When AlH3(N(CH3)3)* → AlH3* + N(CH3)3* on Rh(111) precovered with 11.9 Al per nm² (A = 1.01 nm²) is calculated with RPBE//rev-vdW-DF2 (remark: the barrier may be too high, as the path starts above the reactants' lowest state; the saddle has no imaginary mode on a rigid slab; the surface itself rearranges; the layer rearranges into a higher form than its reference, and a lower one may exist; the search may have missed a lower arrangement of the layer; the clean surface was searched harder than the layer; the saddle is mainly another motion than the bond's breaking; further bonds break past the saddle), the difference in gas-referenced transition-state energy between the covered and clean surfaces (covered − clean) is 1.01 eV.
When the etch step (*Ge)(*GeH)2GeH → the surface without it + GeH2(g) (GeH2 leaving, with its neighbour's H) on Ge(110) with a monolayer of H (one on each outermost Ge atom) (in-plane cell area of 1.36 nm²) is calculated with rev-vdW-DF2//r2SCAN+rVV10 (remark: r2SCAN+rVV10 missed its lab check on desorption; for the first to leave a perfect terrace), the reaction energy to separated products is 3.90 eV.
We ran HSE06 on r2SCAN+rVV10 geometries on N-substituted o-Hf0.5Zr0.5O2 (Pca2₁, polar) with N on 3.12% of anion sites and compensating vacancies on 1.56% of O sites ((111) epitaxial film, biaxial strain of 0%, alloy modelled by one Hf16Zr16O61N2 SQS, spatially uniform switching via a tetragonal structure) and found that its calculated energy band gap (at the transition state) is 4.8 eV.
When N on O's site near the interface of amorphous Al2O3 on amorphous InGa3Zn2O8 (6.3 Å into the amorphous InGa3Zn2O8 from interface 1, at a site bonded to 1 Ga + 2 In + 1 Zn, Fermi level at the VBM of amorphous InGa3Zn2O8, against N2 molecules and O2 molecules) is calculated with r²SCAN (remark: one site in one model; includes a wider rearrangement of the stack; a lower state of another sort isn't counted; not converged with the cell's size; an unsure charge correction; not checked against measurements), the E^f (q = +4) is -1.13 eV.
When the product-side complex of the gas-phase silylation Ta(N(CH3)2)5 + Si2H6 = Ta(N(CH3)2)4(SiH3) + SiH3N(CH3)2 (multiplicity: singlet) is calculated with ωB97X-D3(BJ), the S − S(separated reactants) at 298 K and 1 bar is -149.4 J/(mol K) and the sum of Hirshfeld charges on the atoms of the first reactant is 0.11 e.
We ran r2SCAN+rVV10 on the reaction N (adatom) + P (top layer) → N (top layer) + P (adatom) (incorporation of an adatom) on clean InP(110) (1.47 nm² cell) (remark: not checked against measurements; includes a rearrangement of the surface) and found that its energy change on incorporation (negative if favorable) is 0.32 eV.
We ran PBEsol on perovskite BaZrO3 with 1 Ca for Zr and 1 O vacancy in 8 formula units (lowest arrangement found, stress-free, space group Pm, pseudocubic axes a ≤ b ≤ c) (remark: not checked against measurements) and found that its lattice constant a is 4.179 Å, its b is 4.191 Å, its unit-cell edge length c is 4.209 Å, its unit-cell volume per formula unit (V/Z) is 73.71 Å3, its average inter-octahedral bond angle at the shared anions is 168.7 degrees and its maximum deviation of the cell angles from 90° is 0.2 degrees.
We ran HSE06 on Cl on O's site next to Sc on Zr's site in monoclinic ZrO2 (space group P21/c) (charge -1, spin 1/2, on the O site with 3 Zr at a mean 2.09 Å, about C1 symmetry, nucleus: Zr with 7 O at 2.03 to 2.30 Å, 4.0 Å from the atom with the most spin) (remark: not checked against measurements) and found that its e²qQ/h (⁹¹Zr) is -27.4 MHz and its EFG asymmetry (Vxx − Vyy)/Vzz is 0.52.
We ran r²SCAN on Al on Sn's site next to N on O's site in rutile SnO2 (space group P42/mnm) (charge +4, C1 symmetry, local vibrational mode: the 3rd highest of 6 found about its light atoms, mainly a stretch of O-Al) (remark: its lab check passed, but had no case like this; the defect has a further local mode, which wasn't calculated) and found that its ¹⁶O → ¹⁸O isotope shift of the harmonic frequency for an O atom 1.72 Å from the defect Al atom is -25.6 cm⁻¹.
We ran optB88-vdW on rev-vdW-DF2 geometries on an ordered monolayer of the carboxylic acid C7H6O2 (R-COOH → RCOO* + ½ H2, R = phenyl) on bare ZrN(100) surface (Γ = 3.18 molecules nm⁻², 1/cell) (remark: not checked against measurements) and found that its per-molecule reaction energy ΔEr (from the uncoated surface and gaseous reactant, ΔEr < 0 favorable) is -3.45 eV.
When diamond-structure Si (Fd-3m) in which In replaces 0.781% of the atoms (N_In = 3.9×10²⁰ cm⁻³) (periodic charge-neutral doping, pristine r2SCAN lattice constants, SOC not included) is calculated with TASK on r2SCAN geometries (remark: not checked against measurements), the shift caused by doping in the lowest of the levels split from the top of the valence band is -0.427 eV, the SW of the lowest VBM sublevel is 18 %, the shift caused by doping in the second lowest of the levels split from the top of the valence band is 0.150 eV and the second-lowest-sublevel spectral weight of the split valence band edge Ev is 81 %.
When the gas-phase abstraction Ru(MeCp)2 + Cl → Ru(cyclo[C(CH2)CHCHCHCH])(MeCp) + HCl is calculated with ωB97M-V//ωB97X-D3(BJ) (remark: this method missed its lab check on transition metals' reaction enthalpies), the ΔHr(T = 298 K) is -41.0 kJ/mol, the reaction free energy ΔG at 100 °C and 1 bar is -52.3 kJ/mol, the reaction free energy ΔG at 200 °C and 1 bar is -55.5 kJ/mol, the reaction free energy ΔG at 300 °C and 1 bar is -58.8 kJ/mol and the reaction free energy ΔG at 400 °C and 1 bar is -62.1 kJ/mol.